When a 2D sheet of 2H epsilon-gallium selenide (4L) is calculated with HSE06@PBE, the EA is 3.79 eV. As measured, GaSe (phase not stated) has an electron affinity of 3.35 eV.

We ran PW91 on the (100) surface of ZrO2 (Pca21) (10.5 Å film) and found that its EA is 3.69 eV. When ZrO2 (phase not stated) is measured, the electron affinity is 2.5 eV.

When the (010) surface of OsSe2 (Pnnm) (11.9 Å film) is calculated with PW91, the EA is 4.89 eV.

When SnGeO$_{4}$(100) surface (Cmmm, no. 65) (thickness t = 12.9 Å) is calculated with RPBE, the EA is 6.97 eV.